{"formula": "non-crystalline InGaZnO4 formed by cooling at 270 kelvin per picosecond", "case": "In atom (bonded to 6 O at 2.11 to 2.36 Å), undefected host, quenched structure no. 7", "xc": "r²SCAN", "remark": "such values missed their lab check, which had only other elements; a learned potential made the glass; the sign means little, as η is near 1", "¹¹⁵In quadrupole coupling C_Q (eQV_zz/h) [MHz]": 143, "ηQ": 0.93}
{"formula": "anatase TiO2 with 1 Gd for Ti and 1 Ta for Ti in 8 formula units", "case": "lowest arrangement found, stress-free, space group P1, the ideal anatase cell's axes a ≤ b, single domain at 0 K and fixed strain", "xc": "LDA", "remark": "the same calculation in r2SCAN+rVV10 missed its lab check; the cell is polar, so this may be a frozen ferroelectric's response", "Tr(ε_static)/3": 53.0, "εa(0)": 45.5, "b-axis static dielectric constant": 91.3, "static εr along c": 22.1}
{"formula": "Hf3AlN", "sg": "Cmcm, #63", "case": "r2SCAN-relaxed structure, a < c < b", "xc": "r2SCAN + SOC", "ρ₀λ product along a (constant mean free path approximation) [×10⁻¹⁶ Ω m²]": 8.07, "resistivity–mean free path product for transport along b, constant-λ approximation [×10⁻¹⁶ Ω m²]": 63.4, "ρ₀λ product along c (constant mean free path approximation) [×10⁻¹⁶ Ω m²]": 20.3, "ρλ product (constant mean free path, from the direction-averaged conductivity) [×10⁻¹⁶ Ω m²]": 15.9}
{"formula": "HfO2", "sg": "P21/c", "case": "baddeleyite structure, axes a < b < c, β = 100°, in tension along [10-1], other stresses relaxed", "xc": "r²SCAN", "dilatation at 1% applied strain in tension [%]": 0.5, "dilatation at 2.5% applied strain in tension [%]": 1.1, "dilatation at 5% applied strain in tension [%]": 1.9, "dilatation at 7.5% applied strain in tension [%]": 2.7, "dilatation at 8.8% applied strain in tension [%]": 3.1, "dilatation at 10% applied strain in tension [%]": 3.4}
{"formula": "gaseous Ir(OMe)", "case": "name: methoxoiridium", "xc": "binary-encounter-Bethe (BEB) theory on Hartree-Fock orbitals with an ωB97M-V threshold", "remark": "not checked against measurements; its ionization threshold is unsure; Hartree-Fock's electronic state may differ from DFT's", "total EI cross section (70 eV) [Å²]": 10.9, "total EI cross section (100 eV) [Å²]": 10.7, "total EI cross section (200 eV) [Å²]": 8.66, "total EI cross section (500 eV) [Å²]": 5.21, "total EI cross section (1000 eV) [Å²]": 3.19}
{"formula": "RuAl", "sg": "Pm-3m", "case": "step along [001] on the (110) surface, unreconstructed, one layer high, from the vicinal (430) surface with terraces 14.7 Å wide, lowest-energy edge termination in PBEsol at midway chemical potentials, whose least coordinated atom is Al with 8 neighbours, with 0.5 more Al atoms per period than the crystal and its terraces would have", "xc": "RPBE on rescaled PBEsol geometries", "remark": "such dipoles came out smaller than the few measured ones", "step dipole per period along the edge (positive values lower the work function) [D]": 0.187}
{"formula": "a-In–Ga–Zn–O with cation ratio In:Ga:Zn = 2:1:2", "case": "O atom (bonded to 3 In; 3.89 Å from the defect) at an O vacancy holding one H (charge -1; as H on metal; the missing O was bonded to 1 In, 1 Ga and 1 Zn; nearest metals Ga at 1.8 Å, Zn at 2.0 Å, In at 2.5 Å, Zn at 3.0 Å and Zn at 3.3 Å)", "xc": "HSE06 on r2SCAN geometries", "remark": "such values missed their lab check; a learned potential made the glass; it may ionize in a larger cell; metals trap two of the electrons, and in HSE06 such forms are almost never as stable as charge +1; includes a lasting rearrangement of the glass", "¹⁷O quadrupolar coupling constant C_Q [MHz]": 5.14}
{"formula": "Ir", "sg": "Fm-3m, #225", "case": "Ru_Ir at the (111) CTB", "xc": "RPBE on r2SCAN geometries", "remark": "not checked against measurements", "ΔE_seg (site adjacent to the fault plane, nearest position, negative = segregation favored) [eV]": -0.038}
{"formula": "Pt", "sg": "Fm-3m", "case": "in shear on (001) along [110], other stresses relaxed", "xc": "GGA-PBEsol", "remark": "not checked against measurements; sensitive to the electronic smearing; in r2SCAN an instability sets in before the peak", "engineering shear strain γm corresponding to the stress maximum [%]": 15.8}
{"formula": "one Pt atom on free-standing graphene with a 21.8° tilt boundary of pentagons and heptagons", "xc": "RPBE on r2SCAN+rVV10 geometries", "remark": "the same calculation in r2SCAN+rVV10 missed its lab check", "E_ads at the most favorable site, referenced to the isolated atom, positive for binding [eV]": 1.68, "energy of the transition state for crossing the sheet, with the free atom as zero [eV]": 2.99, "energy of the lowest-energy site referenced to the adatom on the pristine sheet [eV]": -0.59, "ΔETS for passing through the sheet (ref. adatom on pristine sheet) [eV]": 4.08}
{"formula": "polar orthorhombic (Pca21) Hf0.5Zr0.5O2 with uncompensated vacancies on 1.56% of the O sites", "case": "(001) film at +2% biaxial strain, one quasi-random Hf16Zr16O63 cell", "xc": "r2SCAN+rVV10", "remark": "not checked against measurements", "tr(ε^S)/3 (static, relative)": 25.2, "film k value (static, out-of-plane, fixed strain)": 25.7, "one third of the trace of the optical dielectric tensor": 5.09, "static dielectric constant for E ∥ a (long axis), clamped cell": 21.5, "ε22^S (static)": 28.3, "static dielectric constant along the polar c axis at fixed strain": 25.7}
{"formula": "NH2/NH-terminated β-Si3N4(0001) with 6.0 NH2 nm⁻² and 6.0 NH nm⁻²", "case": "surface N atom (bonded to Si, and to Mo of the adsorbate; accepting an H bond from N; level with the adsorbate-free surface's top heavy atom) beside the adsorbed product of the step N-MoCl4* + N2H4 → N-MoCl3(NHNH2)* + HCl (earlier: MoCl5 binds at N-H and loses Cl as HCl), θ = 0.67 nm⁻²", "xc": "PBEsol ΔSCF on r2SCAN+rVV10 geometries", "remark": "its lab check passed, but had no case like this; the product may have lower forms", "N 1s core-electron binding energy (CEBE) from the adsorbate-free substrate's vacuum level on a scale anchored to one measured line [eV]": 400.70, "N 1s binding energy shift relative to the substrate peak [eV]": 0.15}
{"formula": "Si0.5Ge0.5(100) (2×1) reconstruction with one F on each atom of the dimers", "case": "etch step (*Ge)2SiF2 + HF(g) → (*Ge)SiF3 + *GeH (HF breaking the Si-Ge back bond; once the site has reacted with 1 F2), one Si at the site coordinated before the step to F at 1.58 and 1.59 Å and Ge at 2.37 and 2.37 Å, 1.22 nm² simulation cell", "xc": "transition-state theory on HSE06-D3(BJ)//r2SCAN+rVV10", "remark": "r2SCAN+rVV10 missed its lab check on barriers; one random arrangement of the alloy", "log10 of the rate of passing over the activation barrier in s⁻¹ per available site, gas reactant at 1 Torr, 25 °C": -15.2, "log10 of the rate of passing over the activation barrier in s⁻¹ per available site, gas reactant at 1 Torr, 250 °C": -7.7, "log10 of the rate of passing over the activation barrier in s⁻¹ per available site, gas reactant at 1 Torr, 600 °C": -3.6, "log10 of the surface reaction rate constant in s⁻¹ at 25 °C, from the adsorbed state": -11.6, "log10 of the surface reaction rate constant in s⁻¹ at 250 °C, from the adsorbed state": -1.5, "log10 of the surface reaction rate constant in s⁻¹ at 600 °C, from the adsorbed state": 4.0}
{"formula": "the gas-phase protolysis NbCl5 + H2O2 → Nb(OOH)Cl4 + HCl", "xc": "PBE0-D3(BJ)//ωB97X-D3(BJ)", "remark": "the same calculation in ωB97M-V missed its lab check on activation energies", "H(TS) − H(separated reactants) at 298 K on the singlet (S = 0) surface [kJ mol⁻¹]": 11.6}
{"formula": "hydroxylated m-ZrO2(-111) with 4.5 × 10¹⁴ bridging OH/cm²", "case": "reaction RuCpEt(CO)2 → Ru(C5H5)(CO)2* + Et* (RuCpEt(CO)2 = dicarbonyl(cyclopentadienyl)(ethyl)ruthenium), A = 1.33 nm², P = 10 Pa", "xc": "transition-state theory on rev-vdW-DF2//r2SCAN+rVV10", "remark": "this method missed its lab check on sticking probabilities; a higher saddle may lie on the way; a lower path may exist; the saddle covers only part of the step; with estimated vibrations", "log10 of the forward rate constant from the adsorbed state (s⁻¹) at 250 °C": -5.0}
{"formula": "gaseous Sr(C5Me5)", "case": "name: (pentamethylcyclopentadienyl)strontium", "xc": "ωB97X-D3(BJ)", "Hirshfeld charge on Sr [e]": 0.31, "Hirshfeld charge on the pentamethylcyclopentadienyl ligand [e]": -0.32, "spin population (Hirshfeld) of the strontium atom": 0.93, "Hirshfeld spin population on the pentamethylcyclopentadienyl ligand": 0.07}
{"formula": "sapphire (Al2O3)", "case": "point defect Co(i), in the lowest-lying minimum on its diffusion path", "xc": "HSE", "remark": "not checked against measurements", "relaxation volume of the defect with charge +1, electron chemical potential at the VBM [Å3]": 10.2, "relaxation volume in charge state +1 with the Fermi level at the conduction band minimum [Å3]": 18.4}
{"formula": "an isolated pair of neutral Sc and Cu atoms", "case": "lowest electronic state found, relative to the separate atoms", "xc": "scalar-relativistic LDA", "remark": "not checked against measurements", "pair potential V(r) at r = 0.5 Å [eV]": 1092.9, "pair potential V(r) at r = 0.6 Å [eV]": 562.7, "pair potential V(r) at r = 0.7 Å [eV]": 311.1, "pair potential V(r) at r = 0.8 Å [eV]": 183.6, "pair potential V(r) at r = 0.9 Å [eV]": 112.6, "pair potential V(r) at r = 1 Å [eV]": 69.60}
{"formula": "CF3C(O)2CHC(O)O* dissociation into CF3C(O)O* and CHC(O)O* on Cu(111)", "xc": "harmonic transition-state theory on r2SCAN+rVV10//rev-vdW-DF2", "remark": "the same calculation in rev-vdW-DF2 missed its lab check on barriers", "200 °C forward rate constant, log10(k/s⁻¹)": 6.0, "300 °C forward rate constant, log10(k/s⁻¹)": 7.4, "400 °C forward rate constant, log10(k/s⁻¹)": 8.4, "log10 of the reverse reaction rate per site in s⁻¹ at unit coverages and 300 °C": 3.3}
{"formula": "a 5-layer stack of WSe2 in AbA CaC AcA CaC AcA stacking", "case": "sites lettered from the bottom, anions in capitals", "xc": "r2SCAN+rVV10", "remark": "not checked against measurements", "Ev(Γ) vs. top-surface vacuum level [eV]": -5.067, "proportion of the valence-band-edge state localised in layer 1 from the bottom [%]": 8, "proportion of the valence-band-edge state localised in layer 2 from the bottom [%]": 28, "proportion of the valence-band-edge state localised in layer 3 from the bottom [%]": 36, "proportion of the valence-band-edge state localised in layer 4 from the bottom [%]": 23, "proportion of the valence-band-edge state localised in layer 5 from the bottom [%]": 5}
{"formula": "amorphous Ga2O3", "case": "O atom (bonded to 3 Ga; 3.67 Å from the defect) at an O vacancy (charge +2; the missing O was bonded to 3 Ga; nearest metals Ga at 2.0 Å, Ga at 2.1 Å, Ga at 2.7 Å, Ga at 3.0 Å and Ga at 3.0 Å)", "xc": "r²SCAN", "remark": "such values missed their lab check; a learned potential made the glass", "¹⁷O quadrupolar coupling constant C_Q [MHz]": 2.98, "ηQ": 0.58}
{"formula": "α2-Au3Zn", "case": "r2SCAN-relaxed structure, c < b < a", "xc": "HSE", "ρ₀λ product along a (constant mean free path approximation) [×10⁻¹⁶ Ω m²]": 23.4, "resistivity–mean free path product for transport along b, constant-λ approximation [×10⁻¹⁶ Ω m²]": 19.0, "ρ₀λ product along c (constant mean free path approximation) [×10⁻¹⁶ Ω m²]": 19.7, "ρλ product (constant mean free path, from the direction-averaged conductivity) [×10⁻¹⁶ Ω m²]": 20.5}
{"formula": "zinc-blende GaP", "sg": "F-43m", "case": "vacancy of Ga next to a vacancy of P, charge -1, spin 1/2, about Cs symmetry, nucleus: Ga with 4 P at 2.36 to 2.38 Å, 3.75 Å from the atom with the most spin, mean of 2 alike", "xc": "DD-PBE0 on HSE06 geometries", "remark": "this charge is never the stable one", "net spin within the atom's Voronoi cell [electrons]": 0.011}
{"formula": "gas-phase reaction HfH3 → HfH2 + H", "xc": "PBE0-D3(BJ)", "remark": "not checked against measurements", "bond dissociation enthalpy at 298 K [kJ mol⁻¹]": 307.1, "reaction entropy at 298 K and 1 bar [J/(mol K)]": 100}